formula  space group  system  method  remark  result
ErCoCuB2  I-4m2  -  DFT-PBE  -  density of states N(E) averaged over approximately EF ± 0.2 eV 3.235 states/eV per atom; electron spin polarization in an energy window around EF -78.42 %; max. atomic spin moment ms 2.607 Bohr magnetons
Al2Se3  R3  +0.75% (0001) biaxial strain  DFT-PBEsol  -  conduction-band effective mass 0.17 m_e
Mg2InVO6  Cc  -  r²SCAN+rVV10  doubtful: it includes the strain energy of another functional's geometry  E_f -2.50 eV per atom
InGaPAs  P3m1  -  DFT-PBEsol  -  a-axis lattice constant 4.068 Å; cell length c 6.703 Å; ρ 5.020 g/cm^3; average distance from each atom to its closest neighbor 2.430 Å; distance from arsenic to the closest atom in its first coordination shell 2.482 Å; first-shell As bond distance (max.) 2.634 Å
ordered Si0.5Ge0.5  P63/mmc  -  LDA (VWN)  -  mean Fermi speed 11.69 10⁵ m/s
SiO2  C2/c  -2.25% biaxial strain in the (001) plane, other dimensions held  PBE+D3  doubtful  hole effective mass mh* harmonically averaged over directions 5.385 m_e
Ta3W2C5  R-3m  -  PET-OMat-S (machine-learned potential)  -  elastic tensor component C44 185.7 GPa; ν_VRH 0.286; polycrystalline longitudinal elastic wave velocity vl 6.118 km s⁻¹; vt (polycrystal) 3.348 km s⁻¹; elastic Debye temperature θD 500.8 K
ordered Cd0.25Zn0.75Te  Cm  at p = 12 GPa  HSE06@PBE  -  calculated minimum vertical band gap 1.859 eV
PdNb2S6  -  two-dimensional crystal, biaxially strained in plane by +2%  DFT-PBEsol  -  average distance from each atom to its closest neighbor 2.400 Å; height difference Δz between the highest and lowest atoms 3.573 Å; distance from sulfur to the closest atom in its first coordination shell 2.328 Å; first-shell S bond distance (max.) 2.601 Å
NbWTe4  P-6m2  -  DFT (LDA)  doubtful: it includes the strain energy of another functional's geometry  E_f -0.26 eV per atom
WTa3O8  Cmmm  -  revPBE  -  density of states N(E) averaged over approximately EF ± 0.4 eV 0.441 states/eV per atom
RuZr3Ni2Si3  P3m1  -  SevenNet-0 (machine-learned potential)  -  E_f -0.51 eV per atom
LuGaPAs  Pmm2  +1.6% (010) biaxial strain  DFT-PBEsol  -  volume per atom 26.0 A^3/atom
Ge3Si2C  Imm2  ε_[001] = -1.5%, uniaxial  SevenNet-0 (machine-learned potential)  -  volume per atom 17.7 A^3/atom
FeNiB2  Amm2  ε_[010] = +2%, uniaxial  MACE-MPA-0 (machine-learned potential)  -  volume per atom 7.9 A^3/atom
NbW  Cmmm  ε_[010] = +1.5%, uniaxial  DFT-PBE  without LO-TO splitting  maximum zone-center phonon frequency (no LO-TO splitting) 225 1/cm